Calculated properties

[r²SCAN] SnAgSb in F-43m, neutral H interstitial defect (H_i), 24-atom host supercell: maximum atomic displacement in the host lattice = 0.685 Å
[r²SCAN] NiPd3Se4 in P4_2/m, neutral interstitial Ni (Ni_i), 32-atom host supercell: maximum atomic displacement in the host lattice = 0.219 Å
[r²SCAN] GaIn7P7Sb in Cm, neutral interstitial In (In_i), 32-atom host supercell: maximum atomic displacement in the host lattice = 1.474 Å
[r²SCAN] Pt5SiBi in P4/mmm, neutral Pt monovacancy (VPt) (11-fold site), 28-atom host supercell: maximum atomic displacement in the host lattice = 0.298 Å